## tetragonal La₂YNi [P4mm, No. 99], (110) face, thickness t = 4.9 Å
r2SCAN+rVV10 results
remark: doubtful
near-Fermi-level density of states (DOS, window half-width ≈ 0.2 eV): 1.050 states/eV per atom